Simulation summary

Formula & System & Method & Remark & Result \\
\hline
GaN & Zn replacing Ga (Zn_Ga), Δμ_i = 0 for all elements, relative to the elemental phases & r2SCAN with HSE06 band edges & not checked against measurements & formation energy with the Fermi level at midgap 1.80 eV; stable charge state q at midgap E_F -1 e \\
ZrO2 (Pca2₁) doped with Ce at 6.25% of the cation sublattice & (111) film, biaxial strain ε = -2%, one quasi-random cation arrangement in a Zr30Ce2O64 cell & r2SCAN+rVV10 & - & density ρ 6.233 g/cm³; effective polar optical phonon frequency 308 cm^-1 \\